Simulation summary

[r²SCAN on HSE06 geometries] α-quartz silicon(IV) oxide, B-H pair (B_Si–Hᵢ), charge +1, spin 1/2, about C1 symmetry, nucleus: O with 2 Si at 1.60 to 1.64 Å, 2.63 Å from the atom with the most spin (remark: HSE06, which gave the structure, may spread the hole too far; in a test radical the isotropic part was over 25% off the all-electron value): isotropic ¹⁷O hyperfine constant A_iso = -11.6 MHz, A_dip(¹⁷O) (A∥ = A_iso + 2A_dip) = -9.48 MHz
[hybrid DFT (HSE06)] monoclinic hafnium(IV) oxide in P2₁/c, Al-N pair (Al_Hf–N_O), charge -1, spin 1/2, on the O site with 3 Hf at a mean 2.08 Å, about C1 symmetry, nucleus: O with 3 Hf at 2.03 to 2.14 Å, 2.95 Å from the atom with the most spin (remark: this charge is never the stable one): isotropic ¹⁷O hyperfine constant A_iso = -5.22 MHz, A_dip(¹⁷O) (A∥ = A_iso + 2A_dip) = -3.55 MHz, eQV_zz/h at the ¹⁷O nucleus = -0.65 MHz, η_EFG = 0.79, local spin population from Voronoi analysis = 0.021 electrons, PAW-sphere s spin population of the atom = 0.001 electrons
[DD-PBE0 on HSE06 geometries] alpha-Al2O3 in R-3c, Fe on Al's site, charge -2, spin 3/2, about C3 symmetry, nucleus: O with 3 Al at 1.78 to 1.89 Å and 1 Fe at 2.29 Å, 2.29 Å from the atom with the most spin, mean of 3 alike: isotropic ¹⁷O hyperfine constant A_iso = -11.3 MHz, A_dip(¹⁷O) (A∥ = A_iso + 2A_dip) = -1.77 MHz, eQV_zz/h at the ¹⁷O nucleus = 2.82 MHz, local spin population from Voronoi analysis = 0.028 electrons